crystal  symmetry  case  method  result
BaGaPtSn2  I4mm, tetragonal  Sb replacing Sn (Sb_Sn), 10% Sb substitution  vdW-DF  density of states within about 0.4 eV of the Fermi level 0.335 states/eV per atom
Mo2S8SnV  P3m1, trigonal  Sb replacing Mo (Sb_Mo) (site 1 of 2), 1 out of 6  rVV10  density of states within about 0.4 eV of the Fermi level 0.316 states/eV per atom; spin polarisation near the Fermi level -13.90 %; net spin moment of the cell 2.667 μB; largest spin moment on one atom 0.875 μB